Crystal; System; Functional; Remark; Ground-state Bader charge of Zr [e]; Bader charge of Zr with the core hole (hole charge included) [e]
hydroxylated m-ZrO2(-111) slab with 4.5 bridge-bonded OH per nm² of surface; "surface Zr atom (bonded to 7 O, and to O of the adsorbate; 1.7 Å below the adsorbate-free surface's top heavy atom) beside intact adsorbed Si(OEt)4, surface coverage 0.75 nm⁻²"; r2SCAN on r2SCAN+rVV10 geometries; a bond of the surface opens; 2.65; 2.70